rev-vdW-DF2 run on Cr/β-Si3N4(0001) (single adatom, clean surface) (remark: the same calculation in r2SCAN+rVV10 missed its lab check on metal adatoms; the adatom is metastable, as it's lower once it enters or rearranges the surface; it lies within the top layers, so is no ordinary adatom; functionals disagree on its spin; the surface is metastable, as it has a lower form) finished: adsorption energy from the free atom (negative if bound) = -4.100 eV
PBEsol run on lone Mo adatom on two epitaxial Pd monolayers strained to the in-plane lattice of the underlying W(110) (remark: the same calculation in r2SCAN+rVV10 missed its lab check on metal adatoms; a lower site may have been missed; the adatom is metastable, as it's lower once it enters or rearranges the surface; the added element's arrangement is assumed) finished: adsorption energy from the free atom (negative if bound) = -5.244 eV